Formula, System, Functional, Remark, Result
"dried non-crystalline SiO₂ with strained, surface-exposed Si and free OH at an areal density of 1.4 nm⁻²", "F atom (bonded to Si of the surface; F-surface Si 1.57 Å) of reacted NF3 (split into FNO (with O from the slab, with no bond to the surface) and 2 × F (on Si)), adsorption density 0.69 nm⁻²", PBEsol ΔSCF on r²SCAN+rVV10 geometries, "its lab check passed, but had no case like this; one small patch, and a learned potential made the glass; the surface is metastable, as it has a lower form; other products may be lower", "core-level F 1s binding energy (from the vacuum level of the adsorbate-free surface, calibrated to one measured line) 692.35 eV"
Mo(110) with half a monolayer of O adsorbed at three-fold hollows in a (2×1) pattern, "F atom (bonded to C, and to Mo of the surface; one of 3 alike) of intact adsorbed hexafluorobutadiene, adsorption density 0.89 nm⁻²", RPBE ΔSCF on r²SCAN+rVV10 geometries, "its lab check passed, but had no case like this; a bond of the surface opens", "core-level F 1s binding energy (from the Fermi level, calibrated to one measured line) 685.85 eV"
"O/TiN(111) (1 ML in bulk-continuation N sites, 1/3 of the O present as OH)", "F atom (bonded to Mo; F-Mo 1.85 Å; one of 2 alike) of intact adsorbed MoF6, adsorption density 1.08 nm⁻²", RPBE ΔSCF on r²SCAN+rVV10 geometries, "its lab check passed, but had no case like this; an idealized termination; may be in another magnetic state; a bond of the surface opens; a charge-transfer final state, so the main line may lie higher", "core-level F 1s binding energy (from the Fermi level, calibrated to one measured line) 683.55 eV"
clean m-HfO₂(1̄11), "F atom (in C5HF6O2; bonded to C, and to Hf of the surface) of reacted hexafluoroacetylacetone (enol) (split into C5HF6O2 (on Hf) and H (on O)), adsorption density 0.76 nm⁻²", HSE06 ΔSCF on r²SCAN+rVV10 geometries, "its lab check passed, but had no case like this; other products may be lower", "core-level F 1s binding energy (from the vacuum level of the adsorbate-free surface, calibrated to one measured line) 693.77 eV"
bilayer of a-Al₂O₃ on top of a-SiO₂, added F atom (bonded to 1 Si at 1.63 Å and 1 Al at 2.02 Å with an angle of 121°; 0.3 Å into the amorphous Al2O3 from the interface) at an O vacancy with added F (charge +1; 0.3 Å into the amorphous Al2O3 from the interface) in a stack, r²SCAN ΔSCF on HSE06 geometries, atoms' shifts narrowly missed their lab check; one small model of the interface; includes a wider rearrangement of the stack, "core-level F 1s binding energy (from the valence band maximum of amorphous Al2O3, calibrated to one measured line) 686.53 eV"
adsorbate-free W (110) facet, "F atom (bonded to C; one of 5 alike) of intact adsorbed hexafluoroacetylacetone (enol), adsorption density 0.88 nm⁻²", PBEsol ΔSCF on r²SCAN+rVV10 geometries, "its lab check passed, but had no case like this", "core-level F 1s binding energy (from the Fermi level, calibrated to one measured line) 687.38 eV"
clean C54-TiSi₂(001) slab, "F atom (bonded to Ti of the surface; one of 3 alike) of reacted ClF3 (split into Cl (on Ti) and 3 × F (on Ti)), adsorption density 0.64 nm⁻²", PBEsol ΔSCF on r²SCAN+rVV10 geometries, "its lab check passed, but had no case like this; the thin slab distorts; the surface is metastable, as it has a lower form; other products may be lower", "core-level F 1s binding energy (from the Fermi level, calibrated to one measured line) 683.76 eV"
TiN(001)/m-HfO₂(010)/TiN(001) stack with 7.5 extra O atoms per nm², added F atom (bonded to 1 Ti at 1.98 Å and 1 Hf at 2.02 Å with an angle of 127°; 1.6 Å into the monoclinic HfO2(010) from the electrode's outer plane) at F on O's site (1.6 Å into the monoclinic HfO2(010) from the electrode's outer plane) in a stack, PBEsol ΔSCF on r²SCAN geometries, atoms' shifts narrowly missed their lab check; one small model of the interface; the oxide's binding energies are probably too high, "core-level F 1s binding energy (from the Fermi level, calibrated to one measured line) 685.12 eV"
"hydroxylated anatase TiO2(001), with 4.7 terminal OH per nm²", "F atom (in F5Mo; bonded to Mo, and to Ti of the surface; F-Mo 2.21 Å, F-surface Ti 1.92 Å) of reacted MoF6 (split into F5MoO (with O from the slab, on Ti) and F (on Ti)), coverage 0.78 per nm²", PBEsol ΔSCF on r²SCAN+rVV10 geometries, "its lab check passed, but had no case like this; the real surface's full reconstruction is left out; other products may be lower", "core-level F 1s binding energy (from the vacuum level of the adsorbate-free surface, calibrated to one measured line) 690.66 eV"
amorphous InGaZnO₄ with 6.9 OH groups/nm², "F atom (no bond to the surface; accepting an H bond from O) of reacted NF3 (split into FNO (with O from the slab, with no bond to the surface), F (on Ga and Zn) and F (on Ga)), adsorption density 0.86 nm⁻²", PBEsol ΔSCF on r²SCAN+rVV10 geometries, "its lab check passed, but had no case like this; one small patch, and a learned potential made the glass; the surface is metastable, as it has a lower form; other products may be lower; less sure, as electrons probably drifted into a level that the hole pulls down", "core-level F 1s binding energy (from the vacuum level of the adsorbate-free surface, calibrated to one measured line) 689.25 eV"
F/a-Al₂O₃ at 7.2 F atoms nm⁻², "surface F atom (bonded to Al; 0.3 Å above the adsorbate-free surface's top heavy atom) beside intact adsorbed NH3, adsorption density 0.90 nm⁻²", r²SCAN ΔSCF on r²SCAN+rVV10 geometries, "its lab check passed, but had no case like this; one small patch, and a learned potential made the glass; the surface is metastable, as it has a lower form; a bond of the surface opens", "core-level F 1s binding energy (from the vacuum level of the adsorbate-free surface, calibrated to one measured line) 691.42 eV"
clean (101̄0)-oriented AlN surface, "F atom (bonded to W; F-W 1.82 Å; one of 2 alike) of intact adsorbed WF6, adsorption density 1.08 nm⁻²", PBEsol ΔSCF on r²SCAN+rVV10 geometries, "its lab check passed, but had no case like this; partly dissociated, with a bond stretched by over 18%; at best metastable, as a reacted form is lower; less sure, as electrons probably drifted into a level that the hole pulls down", "core-level F 1s binding energy (from the vacuum level of the adsorbate-free surface, calibrated to one measured line) 691.00 eV"
clean (110)-oriented RuAl surface, "F atom (bonded to Al and Ru of the surface) of reacted WF6 (split into F4W (on Al and Ru) and 2 × F (on Al and Ru)), adsorption density 1.00 nm⁻²", RPBE ΔSCF on r²SCAN+rVV10 geometries, "its lab check passed, but had no case like this; other products may be lower", "core-level F 1s binding energy (from the Fermi level, calibrated to one measured line) 684.15 eV"
gaseous tetrakis(trifluorophosphine)platinum (Pt(PF3)4), "F atom (bonded to P; one of 12 alike), free gas-phase molecule", r²SCAN ΔSCF on r²SCAN+rVV10 geometries, "its lab check passed, but lacked some of these elements", "core-level F 1s binding energy (from the vacuum level, calibrated to one measured line) 693.89 eV; core-level F 1s binding-energy shift (relative to F bonded to H in gaseous HF) -0.42 eV; initial-state part of the F 1s shift (relative to F bonded to H in gaseous HF) 1.73 eV; final-state (screening) part of the F 1s shift (relative to F bonded to H in gaseous HF) -2.15 eV"
"Si(111), with one H on each top Si atom", "F atom (in ClF, which has no bond to the surface; bonded to Cl) of reacted ClF3 (split into ClF (with no bond to the surface) and 2 × F (on Si)), coverage 0.87 per nm²", PBEsol ΔSCF on r²SCAN+rVV10 geometries, "other products may be lower; less sure, as electrons probably drifted into a level that the hole pulls down; a charge-transfer final state, so the main line may lie higher", "core-level F 1s binding energy (from the vacuum level of the adsorbate-free surface, calibrated to one measured line) 689.52 eV"
non-crystalline Si₃N₄ functionalized with NH₂ at 4.3 groups/nm² and NH at 4.3 groups/nm², "F atom (in C4F5; bonded to C; F-C 1.31 Å; one of 2 alike) of reacted hexafluorobutadiene (split into C4F5 (on N) and F (on Si)), adsorption density 0.86 nm⁻²", PBEsol ΔSCF on r²SCAN+rVV10 geometries, "its lab check passed, but had no case like this; one small patch, and a learned potential made the glass; the surface is metastable, as it has a lower form; other products may be lower", "core-level F 1s binding energy (from the vacuum level of the adsorbate-free surface, calibrated to one measured line) 692.47 eV"
Ir(111) surface with a 1/4 ML (2×2) oxygen overlayer in fcc hollow sites, "F atom (bonded to Ir of the surface) of adsorbed atomic F, adsorption density 0.98 nm⁻²", PBEsol ΔSCF on r²SCAN+rVV10 geometries, "its lab check passed, but had no case like this", "core-level F 1s binding energy (from the Fermi level, calibrated to one measured line) 682.03 eV"
"(111)-oriented CoSi₂ with a bare surface ending in the atomic planes Si, Co, Si", "F atom (bonded to Si; one of 2 alike) of intact adsorbed SiF2, adsorption density 0.91 nm⁻²", r²SCAN ΔSCF on r²SCAN+rVV10 geometries, "its lab check passed, but had no case like this", "core-level F 1s binding energy (from the Fermi level, calibrated to one measured line) 685.64 eV"
"Ru(0001)-p(2×2)-O (θ = 1/4, hcp sites)", "F atom (bonded to N; one of 3 alike) of intact adsorbed NF3, adsorption density 0.99 nm⁻²", r²SCAN ΔSCF on r²SCAN+rVV10 geometries, "its lab check passed, but had no case like this; at best metastable, as a reacted form is lower", "core-level F 1s binding energy (from the Fermi level, calibrated to one measured line) 686.21 eV"
adsorbate-free Rh (111) facet, "F atom (bonded to Ta; one of 3 alike) of intact adsorbed TaF5, adsorption density 1.01 nm⁻²", r²SCAN ΔSCF on r²SCAN+rVV10 geometries, "its lab check passed, but had no case like this", "core-level F 1s binding energy (from the Fermi level, calibrated to one measured line) 684.38 eV"